We ran DFT-r2SCAN on tetragonal AuPtMg2Sr (No. 107) and found that its mean Bader effective charge Q_B of Sr is 1.42 e, its mean Bader effective charge Q_B of Mg is 1.49 e, its mean Bader effective charge Q_B of Pt is -2.43 e and its mean Bader effective charge Q_B of Au is -1.97 e.

When CuFe2(P2O7)2 (P21/c) is calculated with r²SCAN+U shifted to the HSE06 gap, the 589 nm refractive index along an indicatrix axis inclined at 3° to a is 1.72, the RI at 589 nm (along b) is 1.73 and the index of refraction at 589 nm almost perpendicular to the ab-plane is 1.75.

When rhombohedral Zn2Rh7Y3 (No. 166) is calculated with DFT-r2SCAN, the bulk modulus is 163 GPa.

When tetragonal SnMnAg2Te4 (No. 121) is calculated with r²SCAN+rVV10, the V_zz(Sn) is 1.35 ×10²¹ V/m², the asymmetry parameter η of the Sn EFG tensor is 0.12, the V_zz(Te) is 43.9 ×10²¹ V/m² and the asymmetry parameter η of the Te EFG tensor is 0.15.